Computed values

Compound	Symmetry	System	experiment	Method	Remark	ΔH_f [eV atom⁻¹]
SnS	F-43m	-	SnS (Pnma): formation enthalpy = -100 kJ/mol (298 K)	RPBE	-	-0.2
WHf3O8	P2/m	-	-	revTPSS	doubtful: it includes the strain energy of another functional's geometry	-3.0
CrFeB8	C2/m	-	-	DFT (LDA)	doubtful: it includes the strain energy of another functional's geometry	-0.3
CdHgZnTe3	Imm2	-	-	PW91	doubtful: it includes the strain energy of another functional's geometry	-0.3
layered perovskite La2Ag2Ti3O10	-	-	-	MACE-MPA-0+D3(BJ) (machine-learned potential)	-	-2.9
Ge2NCl	Pmn21	-	-	DFT-PBE	doubtful: it includes the strain energy of another functional's geometry	-0.1
YAlN2	C2/m	-	-	DFT-r2SCAN	doubtful: it includes the strain energy of another functional's geometry	-1.5
CuInSe2	Amm2	-	CuInSe2 (I-42d): formation enthalpy = -200 kJ/mol, or -0.52 eV/atom	DFT-PBE	-	-0.4
In3GaAl2Sb6	Cm	-	-	SevenNet-l3i5+D3(BJ) (machine-learned potential)	-	0.0
Hf5N5O2	C2/m	-	-	DFT-r2SCAN	doubtful: it includes the strain energy of another functional's geometry	-2.4
AuAlTe2	P3m1	-	-	DFT (LDA)	doubtful: it includes the strain energy of another functional's geometry	-0.2
rocksalt SiC	Fm-3m	-	SiC (phase not stated): formation enthalpy = -15 kcal/mol (298 K)	revTPSS	doubtful: it includes the strain energy of another functional's geometry	0.3
Pd3Au3Sn2	P-6m2	-	-	optB86b-vdW	doubtful: it includes the strain energy of another functional's geometry	-0.3
LiBiO3	R-3c	-	-	r2SCAN+rVV10	doubtful: it includes the strain energy of another functional's geometry	-1.4
Ga2Sb2PAs3	Cm	-	-	PET-OMat-S (machine-learned potential)	-	-0.1
PtRh4Al5	P4/m	-	-	DFT-PBEsol	-	-1.1
Y9Fe10Si10	Immm	-	-	DFT-PBE	-	-0.6
PbZrCO	P3m1	-	-	rev-vdW-DF2	-	-0.7
CuTlSSe	Pmm2	-	-	PET-MAD-S 1.6 (machine-learned potential)	-	-0.3
Be4TeSe3	P-43m	-	-	MACE-MPA-0 (machine-learned potential)	-	-0.7
MgZnSe2	P3m1	-	-	DFT-PBEsol	-	-0.9
TiVO4	I-4m2	started as Pmn21	-	vdW-DF-C09	doubtful: it includes the strain energy of another functional's geometry	-3.0
HgAl2S4	P-42m	-	-	DFT-PBE	-	-0.8
TaWReP3	Cm	-	-	LAK	doubtful: it includes the strain energy of another functional's geometry	-0.5